formula & space group & case & method & remark & result & experiment \\
\hline
decomposition of adsorbed Zn(C$_2$H$_5$)(hfac) to adsorbed Zn(C$_2$H$_5$) and adsorbed hfac on Ru(0001) & - & hfac: hexafluoroacetylacetonate & optB88-vdW//rev-vdW-DF2 & the same calculation in rev-vdW-DF2 missed its lab check; the saddle has no imaginary mode on a rigid slab & activation barrier relative to the adsorbed reactant 0.11 eV; E$_{TS}$ − E(gas-phase reactant) -2.88 eV & - \\
gas-phase dissociation GaMe2(GeH3)⁺ → GaMe(GeH3)⁺ + CH3 & - & - & ωB97M-V//ωB97X-D3(BJ) & not checked against measurements & energy change on dissociation at 0 K 1.03 eV & - \\
H-terminated Si(110) except at the reaction site & - & reaction SiH3Cl(g) → SiH2Cl* + H* (dissociative adsorption) at two bonded surface atoms (bare Si and bare Si), periodic surface cell, 1.25 nm² & transition-state theory on HSE06-D3(BJ)//r²SCAN+rVV10 with a CCSD(T) cluster correction & r2SCAN+rVV10 missed its lab check on barriers & log10 of the rate constant in s⁻¹ from the adsorbed state at 800 °C 10.7; log10 of the rate constant in s⁻¹ from the adsorbed state at 1000 °C 10.9 & - \\
product complex of the gas-phase reaction Al(CH3CH(CH3)O)(CH3)2 + Si(OOH)(OSiH3)3 → Al(OOSi(OSiH3)3)(CH3)2 + CH3CH(CH3)OH & - & singlet; second reactant: a molecular model of a hydroperoxide; surface modeled: silica & ωB97X-D3(BJ) & - & ΔS with respect to the free reactants at 298 K and 1 bar -236.6 J/(mol K); total Hirshfeld charge of the reactant 1 fragment 0.15 e & - \\
the reaction CCCC* → 2 C2* on Mo(321) & - & - & harmonic transition-state theory on RPBE//rev-vdW-DF2 & - & log10 of the rate constant of the forward reaction in s⁻¹ at 200 °C 11.0; log10 of the rate constant of the forward reaction in s⁻¹ at 300 °C 11.3; log10 of the rate constant of the forward reaction in s⁻¹ at 400 °C 11.6; common logarithm of the rate constant of the back reaction in s⁻¹ per site, at 300 °C and unit coverages 1.3 & - \\
CHC on Ir(111) & - & cell cross-section 1.03 nm^2 & rev-vdW-DF2 & the surface itself rearranges; at best metastable in rev-vdW-DF2; a forced packing, past saturation & E$_f$ per adsorbate at 9.7 nm⁻² (average, referenced to CH$_4$(g) and H$_2$(g)) 3.68 eV & - \\
ZrSi2 & Cmcm & (010) surface, outer planes as cut: Si2/Zr/Si/Si at depths of 0.0/2.1/2.9/4.5 Å, axes: 3.7 × 14.8 × 3.7 Å & RPBE//rev-vdW-DF2 & not checked against measurements & work function Φ 5.16 eV & ZrSi2 (Cmcm): work function 3.9 eV \\
breaking of the Ge-Si bond in a cluster model of SiGe, GeH(SiH$_3$)$_2$-SiH$_3$, on reaction with HF in the aqueous phase & - & reactants plus 3 explicit H2O, etchant conc. 1 M, direct non-adduct route & ωB97M-V/SMD//B3LYP-D4 & this method missed its lab check; ωB97M-V's barriers for Ge and SiGe are far above those from measured etch rates & maximum Gibbs energy rise from the reactants or any minimum to a later transition state at 25 °C 187.2 kJ mol⁻¹; log10 of the per-bond transition state theory rate in s⁻¹ at 25 °C in 1 M etchant -20.0; decimal logarithm of the second-order Eyring rate coefficient per bond in dm³ mol⁻¹ s⁻¹ at 25 °C and infinite dilution -20.0 & - \\
H$_2$S/Cu(110), clean surface & - & not dissociated, surface concentration 0.93E14 cm-2 & r²SCAN+rVV10 & - & q$_{ads}$ (Bader, net) 0.09 e; Φ(with adsorbate) − Φ(without adsorbate) -0.53 eV & - \\
amorphous gallium zinc oxide (5:1 Ga:Zn) with one O replaced by N & - & total charge 0, r(N–Ga) = 1.85 Å, 1.87 Å, 1.93 Å & DFT (r2SCAN) & a learned potential made the glass & atoms-in-molecules (AIM) charge on that nitrogen atom -1.21 e & - \\
NH$_3$ on W(110) & - & cell cross-section 1.14 nm^2 & harmonic free energies on rev-vdW-DF2 & rough, and ignores reactions & θ$_{eq}$(200 °C, 10 Pa NH$_3$) 0.9 per nm²; θ$_{eq}$(300 °C, 10 Pa NH$_3$) 0.0 per nm²; θ$_{eq}$(400 °C, 10 Pa NH$_3$) 0.0 per nm² & - \\
amorphous In-Ga-Zn-O (In:Ga:Zn = 4:2:3) & - & In atom (neighbours O at 2.06, 2.09, 2.09 and 2.13 Å; nearest metal Zn at 3.20 Å; 2.48 Å from the defect) at an O vacancy (charge +2; the missing O was bonded to 1 In, 1 Ga and 1 Zn; nearest metals Zn at 2.1 Å, Ga at 2.4 Å, In at 2.5 Å, In at 3.0 Å and Zn at 3.0 Å) & DFT (r2SCAN) & such values missed their lab check, which had only other elements; a learned potential made the glass & C_Q(¹¹⁵In) 166 MHz; electric field gradient asymmetry parameter 0.55 & - \\
Si3≡Si• dangling bond near the Al$_2$O$_3$/Si(001) interface & - & interface 1 (Al$_2$O$_3$ on the upper Si(001) face), 0.9 Å into the Si & HISS & one site in one model; shallow levels aren't counted & thermodynamically stable charge state with the Fermi level at the Si valence band maximum 1 e; stable charge q with the Fermi energy at the bottom of the Si conduction band -1 e & - \\
4H-SiC & #186 & (O$_{i}$ + Cl$_{C}$) complex, 4H polytype, charge 0, spin 1/2, on the quasi-cubic site of C, about Cs symmetry, nucleus: Cl with 2 Si at 2.10 to 2.21 Å and 1 O at 2.29 Å, part of the defect, 2.21 Å from the atom with the most spin & hybrid DFT (HSE06) & the isotropic part lacks core polarization; in a test radical the isotropic part was over 25% off the all-electron value & ³⁵Cl principal hyperfine coupling constant of smallest magnitude 78.1 MHz; ³⁵Cl principal hyperfine coupling constant of intermediate magnitude 78.5 MHz; largest-magnitude principal value of the ³⁵Cl hyperfine tensor 80.1 MHz & - \\
clean In$_2$O$_3$(111) surface of the bixbyite phase & - & reaction In* + TiF4(g) → [1 Ti in In's place, with 1 F adsorbed]* + InF3(g) at a top In atom (originally bonded to 5 O), 1.78 nm^2 surface supercell & r²SCAN+rVV10 & not checked against measurements & ΔE of the conversion reaction 1.52 eV & - \\
gas-phase dissociative ionization e⁻ + MnCp(NH2) → MnCp⁺ + NH2 + 2 e⁻ & - & - & B2GP-PLYP-D3(BJ)//ωB97X-D3(BJ) & not checked against measurements & E$_{th}$ (thermochemical, 0 K) 9.98 eV & - \\